First-principles data

Compound & Space group & Theory & Result \\
\hline
CaAl$_2$ & P6/mmm & r²SCAN, for the best-conducting or the mean polarisation & energy of the lowest plasmon for the best-conducting or the mean polarisation 13.26 eV \\
Mg2Pb & Fm-3m & r2SCAN & net magnetic moment 0.00 μB/atom \\